{"formula": "α-cristobalite SiO2(101) slab with 4.9 single Si–OH groups per square nanometer of surface", "case": "reaction O-H* + BMe3 → O-BMe2* + CH4 (first ligand exchange), 1.63 nm² cell", "xc": "r2SCAN+rVV10", "remark": "charges from the smooth valence density", "QTAIM charge on the reacting O atom at the transition state [e]": -1.49, "QTAIM charge on the reacting H atom at the transition state [e]": 0.47, "QTAIM charge on the reacting B atom at the transition state [e]": 2.01, "QTAIM charge on the reacting C atom at the transition state [e]": -0.67}